Simulation summary

[PBEsol on r2SCAN+rVV10 geometries] M-phase (P21/c) HfO₂ (1̄11) film with 6 layers of metal ions and vacuum on both sides, bare, doped with 1 Y for Hf and 1 interstitial H per 44 Å² cell, dopants in the outermost cation layer (remark: the same calculation in r2SCAN+rVV10 missed its lab check): segregation energy from the film's middle (negative if favorable) = -1.730 eV per Y
[r2SCAN on r2SCAN+rVV10 geometries] a free-standing (100) film of 6 cation layers cut from polar orthorhombic (Pca21) Hf0.5Zr0.5O2, polar axis c, Hf and Zr in alternate planes, 1×2 cell, bare, doped with 2 Y for Hf and 1 O vacancy per 51 Å² cell, dopants in the outermost cation layer at the face with the lower vacuum level before doping (remark: the same calculation in r2SCAN+rVV10 missed its lab check; the doped film is only metastable; the doped film is only metastable with the dopants in the middle): segregation energy from the film's middle (negative if favorable) = -0.434 eV per Y